MACE-MPA-0 (machine-learned potential) run on Ca1 La1 Pd1 (I4mm) finished: volume = 30.0 Å^3/atom
PET-OMat-S (machine-learned potential) run on Ga4 In1 N5 (Imm2) finished: volume = 12.5 Å^3/atom